Crystal	Space group	experiment	Method	Result
CuBe2GaSe4	I-42m, #121	-	Boltzmann equation in r2SCAN	Wigner coherence term as a fraction of the total lattice thermal conductivity at 300 K (r2SCAN, Boltzmann transport) 0.66 %; max-to-min anisotropy ratio of the phonon thermal conductivity at 300 K from r²SCAN BTE calculations 1.17; lowest directional κ_L at 300 K (r2SCAN, phonon BTE) 15.25 W/mK; mean relative phonon linewidth at 300 K (r2SCAN) 0.9 %; κ_l,avg (300 K, phonon BTE, r2SCAN) 16.96 W/mK
CuPt-ordered Ga0.5Al0.5As	R3m, #160	Ga0.5Al0.5As (alloy, F-43m): thermal conductivity = 11 W/(m K) (alloy)	Boltzmann equation in r2SCAN+rVV10	Wigner coherence term as a fraction of the total lattice thermal conductivity at 300 K (r2SCAN, Boltzmann transport) 0.16 %; max-to-min anisotropy ratio of the phonon thermal conductivity at 300 K from r²SCAN BTE calculations 1.17; lowest directional κ_L at 300 K (r2SCAN, phonon BTE) 39.67 W/mK; average phonon broadening relative to mode frequency at 300 K from the BTE with the r2SCAN functional 0.33 %; direction-averaged lattice thermal conductivity κ_L at 300 K from dispersion-corrected r2SCAN 44.1 W/mK
Sn2Te3	R-3m, #166	-	Boltzmann equation in r2SCAN+rVV10	Wigner coherence term as a fraction of the total lattice thermal conductivity at 300 K (r2SCAN, Boltzmann transport) 5.00 %; mean phonon Γ/ω (r2SCAN+vdW, 300 K) 2.1 %
orthorhombic palladium disulfide	Pbca, #61	-	Boltzmann equation in r2SCAN+rVV10	Wigner coherence term as a fraction of the total lattice thermal conductivity at 300 K (r2SCAN, Boltzmann transport) 0.26 %; max-to-min anisotropy ratio of the phonon thermal conductivity at 300 K from r²SCAN BTE calculations 11.62; vdW-corrected r2SCAN phonon thermal conductivity κ_ph in the direction of poorest heat conduction at 300 K 2.957 W/mK; mean phonon Γ/ω (r2SCAN+vdW, 300 K) 0.6 %; κ_l,avg (300 K, phonon BTE, r2SCAN) 22.51 W/mK
spinel CoCr2O4	Fd-3m	-	Boltzmann equation in r2SCAN	Wigner coherence term as a fraction of the total lattice thermal conductivity at 300 K (r2SCAN, Boltzmann transport) 1.00 %; mean relative phonon linewidth at 300 K (r2SCAN) 0.5 %
strontium boroarsenate (SrBAsO5)	P3_1, #144	-	Boltzmann equation in r2SCAN	Wigner coherence term as a fraction of the total lattice thermal conductivity at 300 K (r2SCAN, Boltzmann transport) 18.90 %; max-to-min anisotropy ratio of the phonon thermal conductivity at 300 K from r²SCAN BTE calculations 1.94; r2SCAN phonon thermal conductivity κ_ph in the direction of poorest heat conduction at 300 K 1.86 W/mK; average phonon broadening relative to mode frequency at 300 K from the BTE with the r2SCAN functional 2.61 %; κ_l,avg (300 K, phonon BTE, r2SCAN) 2.44 W/mK
niobium dioxyfluoride (NbO2F)	Cc, #9	-	Boltzmann equation in r2SCAN	Wigner coherence term as a fraction of the total lattice thermal conductivity at 300 K (r2SCAN, Boltzmann transport) 17.00 %; max-to-min anisotropy ratio of the phonon thermal conductivity at 300 K from r²SCAN BTE calculations 1.31; lowest directional κ_L at 300 K (r2SCAN, phonon BTE) 2.97 W/mK; average phonon broadening relative to mode frequency at 300 K from the BTE with the r2SCAN functional 4.60 %; directionally averaged lattice contribution to the thermal conductivity at 300 K (DFT, r2SCAN) 3.3 W/mK
ZnGa2GeN4	I-42m, #121	-	Boltzmann equation in r2SCAN	Wigner coherence term as a fraction of the total lattice thermal conductivity at 300 K (r2SCAN, Boltzmann transport) 0.22 %; max-to-min anisotropy ratio of the phonon thermal conductivity at 300 K from r²SCAN BTE calculations 1.05; lowest directional κ_L at 300 K (r2SCAN, phonon BTE) 84.78 W/mK; average phonon broadening relative to mode frequency at 300 K from the BTE with the r2SCAN functional 0.39 %; κ_l,avg (300 K, phonon BTE, r2SCAN) 86.11 W/mK; average lattice thermal conductivity at 300 K for a grain size of 20 nm (r2SCAN) 11.1 W/mK
arsenopyrite-type RuSbTe	P2_1/c, #14	-	Boltzmann equation in r2SCAN+rVV10	Wigner coherence term as a fraction of the total lattice thermal conductivity at 300 K (r2SCAN, Boltzmann transport) 0.51 %; max-to-min anisotropy ratio of the phonon thermal conductivity at 300 K from r²SCAN BTE calculations 1.12; lowest directional κ_L at 300 K (r2SCAN, phonon BTE) 17.73 W/mK; average phonon broadening relative to mode frequency at 300 K from the BTE with the r2SCAN functional 0.23 %; κ_l,avg (300 K, phonon BTE, r2SCAN) 19.02 W/mK
PbCu2CdSeS3	Cm, #8	-	Boltzmann equation in r2SCAN	Wigner coherence term as a fraction of the total lattice thermal conductivity at 300 K (r2SCAN, Boltzmann transport) 2.47 %; average phonon broadening relative to mode frequency at 300 K from the BTE with the r2SCAN functional 2.60 %
Cu2Al2TeSe3	C2, #5	-	Boltzmann equation in r2SCAN	Wigner coherence term as a fraction of the total lattice thermal conductivity at 300 K (r2SCAN, Boltzmann transport) 1.61 %; max-to-min anisotropy ratio of the phonon thermal conductivity at 300 K from r²SCAN BTE calculations 1.18; lowest directional κ_L at 300 K (r2SCAN, phonon BTE) 5.19 W/mK; average phonon broadening relative to mode frequency at 300 K from the BTE with the r2SCAN functional 1.80 %; κ_l,avg (300 K, phonon BTE, r2SCAN) 5.71 W/mK
Y2O2(O2)	C2/m, #12	-	Boltzmann equation in r2SCAN	Wigner coherence term as a fraction of the total lattice thermal conductivity at 300 K (r2SCAN, Boltzmann transport) 1.12 %; max-to-min anisotropy ratio of the phonon thermal conductivity at 300 K from r²SCAN BTE calculations 1.21; lowest directional κ_L at 300 K (r2SCAN, phonon BTE) 15.47 W/mK; average phonon broadening relative to mode frequency at 300 K from the BTE with the r2SCAN functional 1.23 %; κ_l,avg (300 K, phonon BTE, r2SCAN) 17.48 W/mK
MgSnP2	I-42d	-	Boltzmann equation in r2SCAN	Wigner coherence term as a fraction of the total lattice thermal conductivity at 300 K (r2SCAN, Boltzmann transport) 0.66 %; max-to-min anisotropy ratio of the phonon thermal conductivity at 300 K from r²SCAN BTE calculations 1.16; lowest directional κ_L at 300 K (r2SCAN, phonon BTE) 18.48 W/mK; average phonon broadening relative to mode frequency at 300 K from the BTE with the r2SCAN functional 0.72 %; κ_l,avg (300 K, phonon BTE, r2SCAN) 19.48 W/mK
Cd2GeSiP4	I-4	-	Boltzmann equation in r2SCAN	Wigner coherence term as a fraction of the total lattice thermal conductivity at 300 K (r2SCAN, Boltzmann transport) 0.43 %; max-to-min anisotropy ratio of the phonon thermal conductivity at 300 K from r²SCAN BTE calculations 1.07; lowest directional κ_L at 300 K (r2SCAN, phonon BTE) 12.39 W/mK; average phonon broadening relative to mode frequency at 300 K from the BTE with the r2SCAN functional 0.90 %; κ_l,avg (300 K, phonon BTE, r2SCAN) 12.99 W/mK
forsterite (Mg2SiO4)	Pnma	thermal conductivity = 5.13 W/(m K) (forsterite, 295 K)	Boltzmann equation in r2SCAN	Wigner coherence term as a fraction of the total lattice thermal conductivity at 300 K (r2SCAN, Boltzmann transport) 4.81 %; lowest directional κ_L at 300 K (r2SCAN, phonon BTE) 6.55 W/mK; average phonon broadening relative to mode frequency at 300 K from the BTE with the r2SCAN functional 1.19 %; directionally averaged lattice contribution to the thermal conductivity at 300 K (DFT, r2SCAN) 10.84 W/mK
Sr4SiP4	P-43n, #218	-	Boltzmann equation in r2SCAN+rVV10	Wigner coherence term as a fraction of the total lattice thermal conductivity at 300 K (r2SCAN, Boltzmann transport) 11.18 %; max-to-min anisotropy ratio of the phonon thermal conductivity at 300 K from r²SCAN BTE calculations 1.00; lowest directional κ_L at 300 K (r2SCAN, phonon BTE) 4.19 W/mK; average phonon broadening relative to mode frequency at 300 K from the BTE with the r2SCAN functional 2.06 %; direction-averaged lattice thermal conductivity κ_L at 300 K from dispersion-corrected r2SCAN 4.19 W/mK
CaFeF5	P2_1/c, #14	-	Boltzmann equation in r2SCAN	Wigner coherence term as a fraction of the total lattice thermal conductivity at 300 K (r2SCAN, Boltzmann transport) 44.67 %; average phonon broadening relative to mode frequency at 300 K from the BTE with the r2SCAN functional 6.17 %
ordered In0.5Al0.5Sb	I-42d, #122	-	Boltzmann equation in r2SCAN	Wigner coherence term as a fraction of the total lattice thermal conductivity at 300 K (r2SCAN, Boltzmann transport) 0.66 %; max-to-min anisotropy ratio of the phonon thermal conductivity at 300 K from r²SCAN BTE calculations 1.11; lowest directional κ_L at 300 K (r2SCAN, phonon BTE) 14.31 W/mK; average phonon broadening relative to mode frequency at 300 K from the BTE with the r2SCAN functional 0.53 %; κ_l,avg (300 K, phonon BTE, r2SCAN) 15.38 W/mK
orthorhombic potassium thioantimonate	-	-	Boltzmann equation in r2SCAN+rVV10	Wigner coherence term as a fraction of the total lattice thermal conductivity at 300 K (r2SCAN, Boltzmann transport) 42.59 %; max-to-min anisotropy ratio of the phonon thermal conductivity at 300 K from r²SCAN BTE calculations 1.18; lowest directional κ_L at 300 K (r2SCAN, phonon BTE) 0.40 W/mK; average phonon broadening relative to mode frequency at 300 K from the BTE with the r2SCAN functional 6.72 %; direction-averaged lattice thermal conductivity κ_L at 300 K from dispersion-corrected r2SCAN 0.40 W/mK
Te4O9	R-3, #148	-	Boltzmann equation in r2SCAN+rVV10	Wigner coherence term as a fraction of the total lattice thermal conductivity at 300 K (r2SCAN, Boltzmann transport) 12.00 %; r2SCAN+rVV10 anisotropy ratio (max/min) of the lattice thermal conductivity at 300 K 2.79; lowest directional κ_L at 300 K (r2SCAN, phonon BTE) 1.30 W/mK; mean phonon Γ/ω (r2SCAN+vdW, 300 K) 2.0 %; κ_l,avg (300 K, phonon BTE, r2SCAN) 2.84 W/mK
Hf3SnO8	P2, #3	-	Boltzmann equation in r2SCAN	Wigner coherence term as a fraction of the total lattice thermal conductivity at 300 K (r2SCAN, Boltzmann transport) 2.68 %; max-to-min anisotropy ratio of the phonon thermal conductivity at 300 K from r²SCAN BTE calculations 1.55; r2SCAN phonon thermal conductivity κ_ph in the direction of poorest heat conduction at 300 K 8.50 W/mK; average phonon broadening relative to mode frequency at 300 K from the BTE with the r2SCAN functional 1.28 %; κ_l,avg (300 K, phonon BTE, r2SCAN) 11.41 W/mK
Mg3SiO5	P63mc	-	Boltzmann equation in r2SCAN	Wigner coherence term as a fraction of the total lattice thermal conductivity at 300 K (r2SCAN, Boltzmann transport) 41.42 %; κ_L,max/κ_L,min (r2SCAN, 300 K) 1.26; r2SCAN phonon thermal conductivity κ_ph in the direction of poorest heat conduction at 300 K 1.73 W/mK; mean relative phonon linewidth at 300 K (r2SCAN) 6.7 %; κ_l,avg (300 K, phonon BTE, r2SCAN) 1.88 W/mK
Zn3Al2Se6	R3, #146	-	Boltzmann equation in r2SCAN	Wigner coherence term as a fraction of the total lattice thermal conductivity at 300 K (r2SCAN, Boltzmann transport) 1.48 %; max-to-min anisotropy ratio of the phonon thermal conductivity at 300 K from r²SCAN BTE calculations 1.09; lowest directional κ_L at 300 K (r2SCAN, phonon BTE) 6.43 W/mK; average phonon broadening relative to mode frequency at 300 K from the BTE with the r2SCAN functional 1.23 %; κ_l,avg (300 K, phonon BTE, r2SCAN) 6.63 W/mK
strontium chlorovanadate (Sr5V3O12Cl)	P6_3/m, #176	-	Boltzmann equation in r2SCAN	Wigner coherence term as a fraction of the total lattice thermal conductivity at 300 K (r2SCAN, Boltzmann transport) 53.36 %; max-to-min anisotropy ratio of the phonon thermal conductivity at 300 K from r²SCAN BTE calculations 1.23; lowest directional κ_L at 300 K (r2SCAN, phonon BTE) 0.93 W/mK; average phonon broadening relative to mode frequency at 300 K from the BTE with the r2SCAN functional 7.04 %; κ_l,avg (300 K, phonon BTE, r2SCAN) 1.00 W/mK; average lattice thermal conductivity at 300 K for a grain size of 20 nm (r2SCAN) 0.837 W/mK